First-principles data

Q: What does DFT-r2SCAN give for Sc12Co6Ge (space group Im-3)?
A: The quadrupole coupling size (Co) is 62.2 MHz, the highest NQR line (Co) is 12.8 MHz and the field gradient Vzz (Ge) is 0.00 ×10²¹ V/m².

Task: estimate the DFT-r2SCAN result for In$_{3}$Ir$_{2}$Hf$_{3}$ (space group P$\bar{6}$2m).
Answer: quadrupole coupling size (In) 162 MHz and highest NQR line (In) 26.9 MHz

Task: estimate the DFT-r2SCAN result for BiIn$_{2}$Au$_{7}$ (space group Cmmm).
Answer: quadrupole coupling size (Bi) 133 MHz and highest NQR line (Bi) 22.1 MHz

Q: What does r2SCAN+rVV10 give for VTaAg$_{6}$Se$_{8}$ (space group P$\bar{4}$m2)?
A: The quadrupole coupling size (V) is 0.144 MHz and the highest NQR line (V) is 0.031 MHz.